Crystal, Symmetry, Case, Theory, Remark, Result
Hg3S2Se, P3m1, P = 2 GPa, GGA-PBE, -, lowest ω_opt(Γ) (< 0 if imaginary) 17.59 cm^-1
Sn4SiGe5, Imm2, [010] axis strained uniaxially by +1.5%, r²SCAN, -, electronic DOS in a window of about ±0.2 eV centered on the Fermi energy 0.058 states/eV per atom; strain energy per atom 1.752 meV per atom; uniaxial stress (tension positive) 1.335 GPa
Pb2SnSeTe2, Cm, ε_biax = -0.75% in the (100) plane, GGA-PBEsol, -, strain energy per atom 0.690 meV per atom; average in-plane stress (tensile positive) -0.468 GPa
TiS2, -, "nanosheet, lattice fixed to that of SnS2", PW91, -, conduction band minimum below the vacuum level 5.82 eV
Zr4PtZn, C2/m, ε_biax = +1% in the (001) plane, GGA-PBEsol, -, unit-cell parameter a 11.43 Å; unit-cell edge length b 3.346 Å; c lattice constant 6.467 Å; density ρ 8.752 g/cm3; nearest-neighbor distance averaged over all atoms 2.882 Å; d_min(Zn–first shell) 2.886 Å
CdHgSe2, P-4m2, at 4 GPa, vdW-DF-cx, -, volume 27.1 Å³/atom
MoSiC2, P-4m2, -, GGA-PBEsol, without LO-TO splitting, highest phonon wavenumber at q = 0 (without LO–TO splitting) 703 cm^-1
Ti3SiO8, Cmmm, "[010], [100] shear strain component = +1.2%", GFN1-xTB (tight binding), -, directionally averaged hole effective mass (harmonic mean) 1.013 m0; strain energy per atom 0.271 meV per atom; shearing stress 0.804 GPa
TiNi5, F-43m, -, MACE-MPA-0 (machine-learned potential), without LO-TO splitting, highest phonon wavenumber at q = 0 (without LO–TO splitting) 395 cm^-1
CsRbMg2F6, P-6m2, -, LDA, -, formation enthalpy -3.32 eV atom⁻¹
HfSnO4, Cmmm, -, r²SCAN, -, theoretical E_g 3.04 eV
ReMoTe4, -, sheet, SevenNet-0 (machine-learned potential), doubtful: it relaxed to a cell whose proportions differ from the given one's by over 8%, lowest ω_opt(Γ) (< 0 if imaginary) 55.60 cm^-1
Na5Mn4FeO10, R-3m, -, PBE+U, -, volume 11.2 Å³/atom
Ti3CrCN3, Cm, [001] axis strained uniaxially by -2%, GGA-PBEsol, -, net magnetic moment μ 0.19 Bohr magnetons per atom
CdHgS2, P3m1, -0.75% biaxial strain in the (0001) plane, PET-OMAD-S (machine-learned potential), -, volume 24.8 Å³/atom
Ta2N, P-3m1, -, GGA-PBE, -, lowest ω_opt(Γ) (< 0 if imaginary) 96.41 cm^-1